DFT results

1. amorphous HfO2 film with TiN(001) top and bottom electrodes, Hf atom (bonded to 5 O at 2.02 to 2.21 Å, 1 H at 2.14 Å and 1 N at 2.42 Å; bonded to the added H; 2.5 Å into the amorphous HfO2 from the electrode's outer plane) at interstitial H (1.6 Å into the amorphous HfO2 from the electrode's outer plane) in a stack: r²SCAN ΔSCF (remark: atoms' shifts narrowly missed their lab check; one small model of the interface; the stack has a lower, rebuilt form; includes a wider rearrangement of the stack; atoms move off their sites; a final state screened by an electron from the metal, up to 1 eV under the poorly screened one; the oxide's binding energies are probably too high) Hf 4f binding energy relative to gas-phase HfF4 (solid referenced to the Fermi level, gas to the vacuum level) -8.16 eV
2. TiN(111)/Hf0.5Zr0.5O2 (orthorhombic)/TiN(111) + 5.6 O/nm², Hf atom (bonded to 6 O at 2.05 to 2.37 Å and 1 N at 2.09 Å; bonded to the added N; 2.8 Å into the orthorhombic Hf0.5Zr0.5O2 from the electrode's outer plane that the polarization points towards) at interstitial N (1.5 Å outside the electrode's outer plane that the polarization points towards) in a stack: r²SCAN ΔSCF (remark: atoms' shifts narrowly missed their lab check; one small model of the interface; the oxide has a head-to-head domain wall; includes a wider rearrangement of the stack; a final state screened by an electron from the metal, up to 1 eV under the poorly screened one; the oxide's binding energies are probably too high) Hf 4f binding energy relative to gas-phase HfF4 (solid referenced to the Fermi level, gas to the vacuum level) -8.59 eV